Compound & System & Method & Remark & Equilibrium charge state at E$_{F}$ = E$_{VBM}$ of Si [e] & Stable charge state with the Fermi level at the conduction band minimum of Si [e] \\
\hline
2 added Cl at a regular Si-Si bond near the nitridated SiO$_{2}$/Si(001) interface & 1.2 angstroms inside the silicon from interface 1 & TASK & one site in one model; shallow levels aren't counted; the passivant doesn't stay bonded at the defect; the defect moves or rebonds away from this site & 0.00 & -2 \\
an N vacancy near the interface of Si2N2O on Si(001) & 0.2 Å into the Si from interface 1, at a site bonded to 3 Si & TASK & one site in one model; shallow levels aren't counted; the defect moves or rebonds away from this site & 1 & -1 \\